Computed values

Mo(110)-(2×1) with 0.5 ML of O in threefold hollow sites, C atom (in C2H5S; bonded to 3 H and C) of reacted EtSH (split into C2H5S (on Mo) and H (on Mo)), surface coverage 0.89 nm⁻² / r2SCAN ΔSCF on r2SCAN+rVV10 geometries (remark: not checked against measurements; other products may be lower) / initial-state part of the C 1s shift (relative to C bonded to 3 H and C in gaseous EtSH, after adding the adsorbate-free surface's work function) 0.87 eV
clean Cu(111), C atom (bonded to 3 H and Si; one of 3 alike) of intact adsorbed SiHMe3, surface coverage 1.14 nm⁻² / r2SCAN ΔSCF on r2SCAN+rVV10 geometries (remark: not checked against measurements) / initial-state part of the C 1s shift (relative to C bonded to 3 H and Si in gaseous SiHMe3, after adding the adsorbate-free surface's work function) 1.09 eV
α-Al2O3 in R-3c, C on Al's site next to F on O's site, charge +2, atom: C with 3 O at 1.30 to 1.31 Å, part of the defect / r2SCAN ΔSCF (remark: such values missed their lab check) / initial-state part of the C 1s shift (relative to C on Al's site at charge +1) 0.33 eV
OH-terminated α-cristobalite SiO₂(101) bearing 4.9 single Si–OH groups per square nanometer, C atom (bonded to H, 2 C and La; one of 12 alike) of intact adsorbed La(iPrCp)3, surface coverage 0.61 nm⁻² / r2SCAN ΔSCF on r2SCAN+rVV10 geometries (remark: not checked against measurements) / initial-state part of the C 1s shift (relative to C bonded to H, 2 C and La in gaseous La(iPrCp)3, 1.41, 1.42 and 2.85 Å from its heavy neighbours) 0.11 eV
SiO2 on the polar faces of 4H-SiC (model 4), C atom (bonded to 4 Si at 1.85 to 1.90 Å; 2.6 Å from the defect's centre; 1.4 Å into the 4H-SiC from the interface at the Si face (0001) of 4H-SiC) at a C dangling bond (backed by three Si, a C adatom on the hollow site) (charge 0; spin moment 1 μB; 0.4 Å into the amorphous SiO2 from the interface at the Si face (0001) of 4H-SiC) in a stack / PBEsol ΔSCF on HSE06 geometries (remark: atoms' shifts narrowly missed their lab check; one small model of the interface) / initial-state part of the C 1s shift (relative to the mean line inside the 4H-SiC without the defect) -0.24 eV / final-state (screening) part of the C 1s shift (relative to the mean line inside the 4H-SiC without the defect) 0.04 eV
beta-Ga₂O₃ (010) (clean surface), C atom (in C5H7O2; bonded to O and 2 C; one of 2 alike) of reacted acetylacetone (enol) (split into C5H7O2 (on Ga) and H (on O)), surface coverage 0.73 nm⁻² / r2SCAN ΔSCF on r2SCAN+rVV10 geometries (remark: not checked against measurements; the surface is metastable, as it has a lower form; other products may be lower) / initial-state part of the C 1s shift (relative to C bonded to O and 2 C in gaseous Hacac, 1.31, 1.38 and 1.49 Å from its heavy neighbours) 1.72 eV
Ru(0001), with a full layer of H in fcc hollows, C atom (in C4H9O; bonded to 2 H and 2 C; one of 2 alike) of reacted butanal (turned into C4H9O (with H from the slab, on Ru)), coverage 0.99 per nm² / r2SCAN ΔSCF on r2SCAN+rVV10 geometries (remark: not checked against measurements; other products may be lower) / initial-state part of the C 1s shift (relative to C bonded to 2 H and 2 C in gaseous butanal, 1.52 and 1.52 Å from its heavy neighbours, after adding the adsorbate-free surface's work function) 0.41 eV
O/TiN(111) (1 ML in bulk-continuation N sites, 1/3 of the O present as OH), C atom (in C6H19N2Si, which has no bond to the surface; bonded to 3 H and N; C-N 1.49 Å; one of 3 alike) of reacted SiMe2(NMe2)2 (turned into C6H19N2Si (with H from the slab, with no bond to the surface)), surface coverage 1.08 nm⁻² / r2SCAN ΔSCF on r2SCAN+rVV10 geometries (remark: not checked against measurements; an idealized termination; other products may be lower) / initial-state part of the C 1s shift (relative to C bonded to 3 H and N in gaseous SiMe2(NMe2)2, after adding the adsorbate-free surface's work function) 1.56 eV